rhombohedral Zr₅Fe₄As₄ in No. 160 by DFT (r2SCAN) → compression modulus 112 GPa
Mg3CdSe4 in Pm-3m by r2SCAN+rVV10 → compression modulus 70 GPa
ScInTe2 in R-3m by DFT (r2SCAN) → compression modulus 34 GPa
rhombohedral Hf₄CN₃ in No. 166 by DFT (r2SCAN) → compression modulus 271 GPa
trigonal TiVSiC in No. 164 by DFT (r2SCAN) → compression modulus 193 GPa
orthorhombic TlSrCl₃ in No. 63 by r2SCAN+rVV10 → compression modulus 25 GPa
HfTaMn in I4mm by DFT (r2SCAN) → compression modulus 180 GPa
hexagonal Lu₂Se in No. 194 by DFT (r2SCAN) → compression modulus 66 GPa